DFT results

Q: What does DFT-r2SCAN give for an O atom (bonded to 3 In and 1 Ga; 3.62 Å from the defect) at an O vacancy (charge +2; the missing O was bonded to 1 In, 1 Ga and 2 Zn; nearest metals In at 2.2 Å, Ga at 2.4 Å, Zn at 2.4 Å, Zn at 2.5 Å and In at 3.6 Å) in amorphous InGaZnO₄ cooled from the melt at 270 K/ps (remark: such values missed their lab check; a learned potential made the glass)?
A: The ¹⁷O NMR quadrupolar coupling parameter C_Q is 2.57 MHz and the η (EFG) is 0.15.

Task: estimate the DFT-r2SCAN result for an O atom (bonded to 1 In and 2 Zn; to 1 In and 3 Zn without the defect; 2.44 Å from the defect) at an O vacancy (charge 0; the missing O was bonded to 1 Ga and 3 Zn; nearest metals Zn at 1.5 Å, Ga at 1.6 Å, Zn at 2.2 Å, Zn at 2.6 Å and Zn at 2.8 Å) in non-crystalline In–Ga–Zn oxide with [In]:[Ga]:[Zn] = 1:1:4 (remark: such values missed their lab check; a learned potential made the glass; includes a lasting rearrangement of the glass; the sign means little, as η is near 1).
Answer: ¹⁷O NMR quadrupolar coupling parameter C_Q 4.62 MHz and η (EFG) 0.93

Q: What does LAK on r²SCAN geometries give for an O atom (neighbours Ga at 1.88 Å (which has 4 O), Ga at 1.93 Å (4 O), In at 2.11 Å (6 O), In at 2.51 Å (6 O); 2.37 Å from the defect) at an O vacancy holding one H (charge -1; as H on metal; the missing O was bonded to 1 In and 2 Ga; nearest metals In at 1.6 Å, Ga at 1.7 Å, Ga at 2.0 Å, Zn at 3.4 Å and In at 3.8 Å) in amorphous In-Ga-Zn oxide (In:Ga:Zn = 1:2:1) (remark: such values missed their lab check; a learned potential made the glass; metals trap two of the electrons, and in HSE06 such forms are almost never as stable as charge +1)?
A: The ¹⁷O NMR quadrupolar coupling parameter C_Q is 3.14 MHz and the η (EFG) is 0.33.

Q: What does LAK on r²SCAN geometries give for an O atom (bonded to 2 In and 2 Ga; 3.17 Å from the defect) at interstitial H (charge +1; as a hydroxyl; nearest metals Ga at 2.4 Å, In at 2.6 Å, In at 2.6 Å, In at 2.9 Å and In at 3.2 Å) in amorphous In-Ga mixed oxide with a molar In-to-Ga ratio of 1:1 (remark: such values missed their lab check; a learned potential made the glass)?
A: The ¹⁷O NMR quadrupolar coupling parameter C_Q is 3.47 MHz.